Computed values

Crystal  Space group  Case  Theory  Remark  Defect formation energy [eV]
Ga4Al2N5P  Cm  neutral vacant gallium site (site 3 of 4), pure-element reservoirs, 36-atom supercell  r²SCAN+D4  -  4.9
Al3B2As5  Cm  neutral vacant arsenic site (next to 1 B), pure-element reservoirs, 30-atom supercell  vdW-DF-cx  doubtful: it includes the strain energy of another functional's geometry  3.0
V2Ru3Ir3  Pm  neutral vacant iridium site (site 1 of 3), pure-element reservoirs, 32-atom supercell  DFT-PBEsol  -  3.2
YMnCo4  F-43m  neutral yttrium antisite on the manganese site, pure-element reservoirs, 24-atom supercell  r²SCAN+rVV10  -  0.2
Y3PtAuAgIn3  P3  neutral native platinum interstitial, pure-element reservoirs, 27-atom supercell  PET-OMAD-S (machine-learned potential)  -  1.1
CaPdIn4  P21/m  neutral vacant indium site (next to 6 In), pure-element reservoirs, 24-atom supercell  PET-MAD-S 1.6 (machine-learned potential)  -  1.0
Hf3ZrRu4  Pmmm  neutral H interstitial, 32-atom cell, from the pure elements  OFR2  doubtful: it includes the strain energy of another functional's geometry  0.2
Hf5TiN6  R32  neutral vacant hafnium site (site 2 of 2), pure-element reservoirs, 48-atom supercell  DFT-r2SCAN  doubtful  4.0